First-principles data

r2SCAN+rVV10 gives the band of the Si-O stretch of OH bonded to Si (one mode per cell) at the reacting site after the step O-H* + Ir(EtCp)(cod) → O-Ir(cod)* + EtCpH (cod = 1,5-cyclooctadiene) on α-cristobalite SiO2(101) surface with 4.9 single silanol groups per nm² (cell covering 1.6 square nanometres) (remark: the product may have lower forms) a mean length of the stretching bonds of 1.627 Å and a Cartesian force constant between the bond's two atoms (along the bond) of 26.4 eV/Å².